DFT results

InGaZnO4 (amorphous, quench rate = 270 K/ps), Zn atom (bonded to 4 O; 2.97 Å from the defect) at interstitial H (charge -1; as a hydroxyl; nearest metals Zn at 2.5 Å, Ga at 2.8 Å, In at 2.9 Å, Zn at 3.0 Å and Ga at 3.1 Å) by HSE06 on r2SCAN geometries (remark: such values missed their lab check; a learned potential made the glass; metals trap two of the electrons, and in HSE06 such forms are almost never as stable as charge +1; includes a lasting rearrangement of the glass) -> ⁶⁷Zn quadrupole coupling constant (C_Q) 22.3 MHz
α-cristobalite SiO2(101) with 4.9 single silanols per nm², C atom (in C5H15N2Si; bonded to 3 H and N; one of 4 alike) of the adsorbed product of the step O-H* + SiMe2(NMe2)2 → O-SiMe(NMe2)2* + CH4, coverage 0.61 per nm² by r2SCAN on r2SCAN+rVV10 geometries (remark: the product may have lower forms) -> atoms-in-molecules (AIM) charge on C in the ground state 0.30 e, final-state Bader charge of C, including the core-hole charge -0.77 e, change in adsorbate Bader electron population from the ground state to the core-hole state (overestimates electron transfer) 0.07, spread of the C 1s initial-state shifts across like atoms (highest minus lowest) 0.48 eV